[HISS+SOC] Ru2B3 (space group P63/mmc), Cr_Ru defect, site fraction 1/16: electronic density of states near the Fermi level (within about 0.4 eV) = 0.162 states/eV per atom